Computed values

compound & symmetry & system & theory & angle between ⟨110⟩ and the displacement of the defect P atom [degrees] \\
\hline
zinc-blende GaP & F-43m & interstitial P, charge -1, C2 symmetry, local vibrational mode: the 4th highest of 4 found about its light atoms, in a phonon gap & r2SCAN meta-GGA & 12 \\